1. CaPtZnSi$_2$ [I$\bar{4}$m2]: r2SCAN meta-GGA resistivity times mean free path along worst axis 16.0 ×10⁻¹⁶ Ω m²
2. GeTe [R$\bar{3}$m]: r2SCAN+rVV10 resistivity times mean free path along worst axis 321 ×10⁻¹⁶ Ω m²
3. FeV$_2$S$_4$ [C2/m]: r2SCAN meta-GGA resistivity times mean free path along worst axis 468 ×10⁻¹⁶ Ω m²
4. Ag4Ge2Te5 [R-3m]: r2SCAN+rVV10 resistivity times mean free path along worst axis 87.9 ×10⁻¹⁶ Ω m²
5. ScRh$_2$PtB [P4/mmm]: r2SCAN meta-GGA resistivity times mean free path along worst axis 310 ×10⁻¹⁶ Ω m²
6. La$_2$Au$_6$Zn [P$\bar{3}$m1]: r2SCAN meta-GGA resistivity times mean free path along worst axis 16.0 ×10⁻¹⁶ Ω m²
7. Mg$_2$Ga$_2$Al$_3$ [C2/m]: r2SCAN meta-GGA resistivity times mean free path along worst axis 18.0 ×10⁻¹⁶ Ω m²
8. SrAuIn [P$\bar{6}$2m]: r2SCAN meta-GGA resistivity times mean free path along worst axis 21.5 ×10⁻¹⁶ Ω m²
9. La$_3$Cu$_4$In$_2$ [C2/m]: r2SCAN meta-GGA resistivity times mean free path along worst axis 30.2 ×10⁻¹⁶ Ω m²
10. CuTaTe3 [Pnma]: r2SCAN+rVV10 resistivity times mean free path along worst axis 824 ×10⁻¹⁶ Ω m²
11. Ni$_3$SnSb$_5$ [P2/m]: r2SCAN meta-GGA resistivity times mean free path along worst axis 29.1 ×10⁻¹⁶ Ω m²
12. Cu2Co3PdSe8 [R3m]: r2SCAN meta-GGA resistivity times mean free path along worst axis 22.3 ×10⁻¹⁶ Ω m²